Cl-terminated Si(100)-(2×1) (one Cl per dimer atom), etch step (*Si)2(*SiCl)Si• + CH3F(g) → (*Si)2(*SiCl)SiF + CH3(g) (the dangling bond taking F from CH3F), simulation cell of 1.18 nm²
functional: RPBE//r2SCAN+rVV10
remark: not checked against measurements
adsorption energy of the pre-reaction complex (negative if exothermic): 0.04 eV
reaction energy from separated reactants to separated products: -0.69 eV
energy of reaction from infinitely separated reactants to surface-bound products prior to desorption: -0.63 eV
energy required to desorb the volatile reaction product: -0.06 eV

Si(001) 2×1 surface, H-terminated away from the reaction site, with one Ge atom immediately beneath the site, reaction SiH2Cl2(g) → SiH2Cl* + Cl* (dissociative adsorption) at the two atoms of one dimer (bare Si and bare Si), A = 2.36 nm² per surface cell
functional: r2SCAN+rVV10
remark: not checked against measurements
precursor-state adsorption energy before reaction (negative = bound): -0.39 eV
product energy referenced to the separated reactants: -2.40 eV